Simulation summary

formula  space group  case  method  remark  highest Γ-point phonon frequency [cm⁻¹]
trigonal AuSbSn₂  #164  -  DFT-PBE  without LO-TO splitting  115
trigonal ordered Ti₀.₅Zr₀.₅S₂  #156  -1.5% uniaxial strain along [11-20]  PET-MAD-S 1.6+D3(BJ) (machine-learned potential)  without LO-TO splitting  387